Simulation summary

Lu on the Ga site at the 180° domain boundary on the (21-30) plane in wurtzite GaN, kinked IDB*, kink spacing 2½ cells, migrating by kink motion, charge state 0, one defect per 87 Å² of wall
functional: r2SCAN+rVV10
remark: not checked against measurements
binding energy of the defect to the domain wall, positive for attraction: 0.103 eV
absolute value of the defect energy difference between the two domains: 0.000 eV

the gas-phase ion-pair formation e⁻ + MgI(OH) → MgI⁺ + OH⁻ + e⁻
functional: B2GP-PLYP-D3(BJ)//ωB97X-D3(BJ)
remark: not checked against measurements
thermochemical threshold at 0 K: 10.24 eV

diamond cubic Si, silver at a substitutional site, M_tot = 2 μ_B at q = +1, M_tot = 1 μ_B at q = 0
functional: r2SCAN
remark: the spin is unsure; such energies were too low in their lab check
vertical emission energy for recombination of a conduction band electron with the defect in charge state +1: 0.59 eV
vertical optical transition energy for electron ionization at q = 0: 0.66 eV
vertical PL energy, valence band hole captured by the defect at q = 0: 0.11 eV
vertical photoionisation energy for hole release from charge state +1: 0.18 eV

rhombohedral zinc indium gallium oxide (ZnInGaO4) in R3m, substitutional sulfur impurity at the oxygen site, Wyckoff 3a site, coordinated by 1 Ga and 3 Zn, mean neighbour distance 1.98 Å
functional: r2SCAN with HSE06 band edges
remark: a further charge may be stable
highest stable charge q: 6 e
minimum stable charge state: 0.00 e

β-Si3N4, oxygen interstitial, charge -1, spin 1/2, about Cs symmetry, nucleus: N with 3 Si at 1.73 to 1.74 Å, 2.94 Å from the atom with the most spin, mean of 2 alike
functional: PBEsol on HSE06 geometries
remark: this charge is never the stable one
¹⁴N Fermi contact hyperfine constant: -0.85 MHz
nitrogen-14 anisotropic hyperfine parameter (A∥ − a)/2: 0.18 MHz
¹⁴N nuclear quadrupole coupling constant: -2.38 MHz
Voronoi atomic spin population ρ: 0.001 electrons

a-Al2O3 slab with 7.2 surface OH per nm², reaction [C6H13S]* + Mo(CO)6 → [C6H13S]Mo(CO)5* + CO at a full inhibitor layer of hexanethiol (bound by HexSH + OH* → C6H13S* + H2O; 4.5 per nm²), 1.11 nm² periodic slab model
functional: ωB97M-V//r2SCAN+rVV10
remark: not checked against measurements; one patch of a glass that a learned potential made; the slab has a lower form
reaction energy to the adsorbed products, relative to the separated reactants: 0.98 eV
ΔE_r for non-interacting reactants going to non-interacting products: 0.99 eV

α-cristobalite SiO2(101) with 4.9 single silanols per nm², reaction O-SiCl3* + NH3 → O-SiCl2(NH2)* + HCl (co-reactant's ligand exchange; following O-H* + SiCl4 → O-SiCl3* + HCl; the grafted Si is bonded to one O of the surface), 1.63 nm² cell
functional: HSE06-D3(BJ)//r2SCAN+rVV10
remark: not checked against measurements; that state lies past the path's highest saddle
E_ads before reaction (negative = bound): -0.72 eV

NiAl(110) with 4.3 Cl per nm² on its terrace, etch step *NiCl + *Cl → NiCl2(g) (the Ni is an adatom, and takes Cl from the terrace), 0.92 nm² cell
functional: rev-vdW-DF2//r2SCAN+rVV10
remark: not checked against measurements; the product is barely a minimum
E_TS − E_products(ads): -0.03 eV

orthorhombic NbRh intermetallic in Pmma
functional: RPBE
remark: not checked against measurements; the lattice has imaginary phonons at 295 K in one or more functionals
G/A (ballistic) across (001): 0.885 ×10¹⁵ S/m²
G/A (ballistic) across (100): 0.700 ×10¹⁵ S/m²
G/A (ballistic) across (010): 0.959 ×10¹⁵ S/m²
G/A (ballistic) across (110): 0.966 ×10¹⁵ S/m²
G/A (ballistic) across (101): 0.878 ×10¹⁵ S/m²
G/A (ballistic) across (011): 1.02 ×10¹⁵ S/m²

the Σ11 (113)[1-10] symmetric tilt grain boundary in rock-salt MgO
functional: PBEsol
remark: from thin grains and few k-points, so it can be tenths of an eV off; the two grains' band edges are offset, which narrows the gap
position of the highest occupied level relative to the bulk valence band edge: -0.05 eV
lowest unoccupied level with respect to the bulk conduction band bottom: -0.51 eV

ferroelectric LiTaO3 in R3c, Al on Ta's site
functional: r2SCAN
remark: this charge state isn't settled
nearest-neighbour distance d_NN of Al (neighbour: O), charge -1: 1.89 angstrom
Δr(Al) from the lattice site, q = -1: 0.11 angstrom
nearest-neighbour distance d_NN of Al (neighbour: O), charge -2: 1.89 angstrom
Δr(Al) from the lattice site, q = -2: 0.02 angstrom

initially bare CoSi2(111), ending in a Si-Co-Si trilayer, after adsorbing 24.6 F per nm², removal of one surface atom as CoF3(g), in-plane supercell area: 1.10 nm2
functional: rev-vdW-DF2//r2SCAN+rVV10
remark: not checked against measurements; a rebuilt layer, which a real surface needn't reach; an upper bound
removal energy at the easiest site found, with any ligands taken from the surface: 7.89 eV

the gas-phase ligand exchange WF6 + SiCl4 → WClF5 + SiCl3F
functional: PBE0-D3(BJ)//ωB97X-D3(BJ)
remark: not checked against measurements
enthalpy of reaction at 298 K: -11.8 kJ mol⁻¹

gas-phase reaction BCl3 + HCOOH → BCl2OCHO + HCl
functional: CCSD(T)//ωB97X-D3(BJ)
remark: the same calculation in ωB97M-V missed its lab check on activation energies
activation enthalpy at 298 K relative to the separated reactants on the singlet surface: -3.6 kJ mol⁻¹

isolated neutral He–Zr diatomic system, zero of energy at infinitely separated atoms, lowest electronic state obtained
functional: scalar-relativistic r2SCAN
remark: not checked against measurements; r2SCAN's free Zr atom has a configuration that isn't the lowest in CCSD(T)
potential energy of interaction with the atoms 1.2 Å apart: 9.161 eV
potential energy of interaction with the atoms 1.3 Å apart: 5.872 eV
potential energy of interaction with the atoms 1.4 Å apart: 3.704 eV
potential energy of interaction with the atoms 1.5 Å apart: 2.301 eV
potential energy of interaction with the atoms 1.6 Å apart: 1.409 eV
potential energy of interaction with the atoms 1.8 Å apart: 0.521 eV

reaction Ir(CH3CH(CH2)CH3)(CO)3* → Ir(CH3C(CH2)CH3)(CO)3* + H* on Al/Ir-terminated IrAl(110)
functional: RPBE//rev-vdW-DF2
remark: further bonds break past the saddle
barrier height from the adsorbed reactant to the transition state: 0.72 eV